Computed values

Calculations on antimony on the arsenic site in As2BaHfO8 (space group P-3) (1-in-6 replacement) with r²SCAN yield an energy of substitution of 1.07 eV.
Calculations on arsenic on the nitrogen site (site 2 of 4) in CN4NbW4 (space group P3m1) (1-in-16 replacement) with DFT-LDA (remark: doubtful: it includes the strain energy of another functional's geometry) yield an energy of substitution of 3.84 eV.
With r²SCAN, we obtain for gold on the germanium site in chalcopyrite zinc germanium phosphide (1-in-8 replacement) (remark: doubtful) an energy of substitution of 2.03 eV.
With GGA-PBEsol, we obtain for gold on the cobalt site in AgCo2Ni (space group I4/mmm) (1-in-18 replacement) an energy of substitution of -0.19 eV.
With DFT-LDA, we obtain for niobium on the molybdenum site in CMo2Si (space group P-6m2) (1-in-18 replacement) (remark: doubtful: it includes the strain energy of another functional's geometry) an energy of substitution of -0.11 eV.
Calculations on sodium on the lithium site in Li2Se4SnSr (space group I-42m) (1-in-8 replacement) with DFT-LDA (remark: doubtful: it includes the strain energy of another functional's geometry) yield an energy of substitution of 0.42 eV.
Calculations on titanium on the calcium site (site 3 of 3) in 5H-AlCaSi (1-in-15 replacement) with GGA-PBEsol yield an energy of substitution of 1.13 eV.
Calculations on gallium on the gold site (6-fold site) in Au3Sb2 (space group P2_1/c) (1-in-18 replacement) with r²SCAN yield an energy of substitution of -0.23 eV.
With HSE, we obtain for antimony on the tellurium site (site 3 of 4) in Cd5Te6Zn (space group R3) (1-in-12 replacement) (remark: doubtful: it includes the strain energy of another functional's geometry) an energy of substitution of 1.99 eV.
Calculations on lithium on the copper site in CuMgO2 (space group Cmme) (1-in-8 replacement) with r²SCAN yield an energy of substitution of -2.57 eV.
Calculations on sodium on the molybdenum site (6-fold site) in β′-molybdenum trioxide (1-in-8 replacement) with WC (remark: doubtful: it includes the strain energy of another functional's geometry) yield an energy of substitution of 11.25 eV.
Calculations on Sb substituting for As (site 4 of 7) in In8PAs7 (space group Cm) (1 in 21) with r²SCAN yield an energy of substitution of 0.48 eV.
Calculations on Ta substituting for Nb in NbFeNi2 (space group I4/mmm) (1 in 9) with r2SCAN+rVV10 (remark: doubtful: it includes the strain energy of another functional's geometry) yield an energy of substitution of -0.19 eV.
With r²SCAN, we obtain for Ga substituting for Si (site 1 of 4) in PbSi2C3 (space group P3m1) (1 in 12) an energy of substitution of 1.10 eV.
Calculations on Sn substituting for Y in YInSe2 (space group R-3m) (1 in 7) with vdW-DF-C09 (remark: doubtful: it includes the strain energy of another functional's geometry) yield an energy of substitution of 3.99 eV.
Calculations on Bi substituting for Se (site 2 of 3) in La3CuSiSe7 (space group P63) (1 in 14) with mBEEF (remark: doubtful: it includes the strain energy of another functional's geometry) yield an energy of substitution of 3.38 eV.
Calculations on gallium on the titanium site in AlB2-type titanium diboride (1-in-8 replacement) with MS1 (remark: doubtful: it includes the strain energy of another functional's geometry) yield an energy of substitution of 5.37 eV.
With r2SCAN+SOC, we obtain for carbon on the phosphorus site (site 4 of 4) in Ga3In2P4Sb (space group Cm) (1-in-12 replacement) an energy of substitution of 3.00 eV.
With MACE-MPA-0 (machine-learned potential), we obtain for zinc on the gold site (12-fold site) in Au7Cu2 (space group P-62m) (1-in-21 replacement) an energy of substitution of -0.51 eV.
Calculations on palladium on the rhodium site (11-fold site) in Rh5SiZr (space group P4/mmm) (1-in-20 replacement) with r2SCAN+rVV10 (remark: doubtful: it includes the strain energy of another functional's geometry) yield an energy of substitution of -0.12 eV.
Calculations on copper on the platinum site in LaPt4Zn (space group F-43m) (1-in-16 replacement) with MACE-MPA-0 (machine-learned potential) yield an energy of substitution of 0.29 eV.
With r²SCAN, we obtain for copper on the tantalum site in baddeleyite-type NOTa (1-in-8 replacement) an energy of substitution of 10.14 eV.
Calculations on copper on the manganese site in θ-manganese mononitride (space group I4/mmm) (1-in-16 replacement) with BEEF-vdW (remark: doubtful: it includes the strain energy of another functional's geometry) yield an energy of substitution of 2.06 eV.
With r²SCAN, we obtain for bismuth on the antimony site in Al2As3In2Sb (space group P3m1) (1-in-4 replacement) an energy of substitution of 0.61 eV.
With r²SCAN, we obtain for Ge substituting for Sn in Ti3Sn (space group Pm-3m) (1 in 8) an energy of substitution of -0.41 eV.
With rev-vdW-DF2, we obtain for nitrogen on the arsenic site (site 1 of 2) in Al8As2P3Sb3 (space group Cm) (1-in-4 replacement) (remark: doubtful: it includes the strain energy of another functional's geometry) an energy of substitution of 0.21 eV.
With r2SCAN+SOC, we obtain for W substituting for Nb in Ti3NbN (space group R-3m) (1 in 7) an energy of substitution of 0.24 eV.
Calculations on phosphorus on the antimony site in BO3SbSr3 (space group P6_3/mmc) (1-in-6 replacement) with r²SCAN yield an energy of substitution of 0.25 eV.
Calculations on silver on the palladium site in Pd2Pt9Ti (space group P4/mmm) (1-in-4 replacement) with HSE yield an energy of substitution of 0.18 eV.
Calculations on tellurium on the antimony site (site 3 of 5) in Al2AsGa4Sb5 (space group P3m1) (1-in-20 replacement) with DFT-LDA (remark: doubtful: it includes the strain energy of another functional's geometry) yield an energy of substitution of 0.15 eV.
With r2SCAN+SOC, we obtain for lutetium on the tin site in SnTi2 (space group P6_3/mmc) (1-in-12 replacement) an energy of substitution of 2.28 eV.
Calculations on gallium on the silicon site in Fe2GeLa2Si (space group P4mm) (1-in-4 replacement) with r2SCAN+SOC yield an energy of substitution of 0.99 eV.